With rev-vdW-DF2, we obtain for adsorbed CH₃CH₂C on the Si termination of C49-TiSi₂(021) (indexed with a < c < b) a shortest C–Si bond length between adsorbate and surface of 1.85 Å, a shortest C–Ti bond length between adsorbate and surface of 2.40 Å, a maximum C-C bond length within the adsorbate of 1.56 Å and a max. C-H bond length (adsorbate) of 1.11 Å.
Calculations on cyclo[CH₂CHCHCHCHCH] on Si-terminated tetragonal MoSi₂(112) with rev-vdW-DF2 yield a shortest C–Si bond length between adsorbate and surface of 1.96 Å and a maximum C-C bond length within the adsorbate of 1.54 Å.